At the transition-state theory on optB88-vdW//r2SCAN+rVV10 level, the reaction C4H11OSi* → CH2* + C3H9OSi* at a full inhibitor layer of methoxytrimethylsilane (bound by SiMe3(OMe) → SiC4H11O* + ½ H2; 2.5 per nm²) on clean (0001) surface of ruthenium (lateral cell area: 1.57 nm²) (remark: r2SCAN+rVV10 missed its lab check on layers' densities and losses; an unconfirmed saddle; some of the layer's molecules broke further as it was packed; the products may lie far above their lowest places; with estimated vibrations) shows a log k_b (base 10, backward reaction, s⁻¹) at 250 °C of 6.5.
According to r2SCAN+rVV10, bis(diethylamino)silane adsorbed on a full inhibitor layer of aniline (bound by aniline → C6H6N* + ½ H2; 5.4 per nm²) on clean (111) surface of copper (lateral cell area: 1.48 nm²) (remark: not checked against measurements) has a ΔE_ads for the molecularly adsorbed state (negative = stable) of -0.53 eV.
According to r2SCAN+rVV10, dicarbonyl(cyclopentadienyl)(ethyl)ruthenium adsorbed on bare (100) face of TiN (lateral cell area: 1.16 nm²) (remark: not checked against measurements) has a ΔE_ads for the molecularly adsorbed state (negative = stable) of -1.76 eV.
At the transition-state theory on r2SCAN+rVV10 level, the reaction [C7H5O2]* + HfCl4 → Cl* + [C7H5O2]HfCl3* at a full inhibitor layer of benzoic acid (bound by PhCOOH + OH* → C7H5O2* + H2O; 5.0 per nm²), less one molecule per cell, on amorphous HfO2 with 6.7 OH per 100 Å² of surface (1.19 nm² surface unit cell, gas-phase pressure of 10 Pa) (remark: not checked against measurements; an unconfirmed saddle; one patch of a glass that a learned potential made; with estimated vibrations) shows a log10 of the attempt frequency for reaction from the adsorbed state in s⁻¹ at 250 °C of 12.1 and a log10 of the surface reaction rate constant relative to the adsorbed state, k in s⁻¹, T = 250 °C of 8.0.
According to transition-state theory on rev-vdW-DF2//r2SCAN+rVV10, the reaction C8H20NSi* → CH2* + C7H18NSi* at a full inhibitor layer of butyl(dimethylamino)dimethylsilane (bound by SiMe2(nBu)(NMe2) → SiC8H20N* + ½ H2; 2.0 per nm²) on clean (110) surface of tungsten (lateral cell area: 1.48 nm²) (remark: r2SCAN+rVV10 missed its lab check on layers' densities and losses; the products may lie far above their lowest places; with estimated vibrations) has a log k_b (base 10, backward reaction, s⁻¹) at 250 °C of 3.8.
At the HSE06-D3(BJ)//r2SCAN+rVV10 level, the reaction [C7H5O2]* + HfCl4 → Cl* + [C7H5O2]HfCl3 at a full inhibitor layer of benzoic acid (bound by PhCOOH + OH* → C7H5O2* + H2O; 3.4 per nm²), less one molecule per cell, on amorphous SiO2 with 4.1 OH per 100 Å² of surface (lateral cell area: 1.45 nm²) (remark: not checked against measurements; one patch of a glass that a learned potential made; the slab has a lower form) shows an overall energy change of reaction from isolated reactants to isolated products of 0.53 eV.